DFT results

Cu₂CdSiSTe₂Se (Cm), strained +3.6% in shear between [100] and [010] by GW (G0W0@HSE06) => calculated band gap 1.27 eV
MgSe₂ (Pnnm) by SCAN0 => calculated band gap 3.02 eV
SrCaCu₂Si₂ (P4mm), at the lattice parameters of SrCaIr₂Si₂ by HSE12s+SOC => calculated band gap 0.00 eV
Cs₂LuAgBr₆ (Fm3̄m) by r2SCAN meta-GGA => calculated band gap 3.56 eV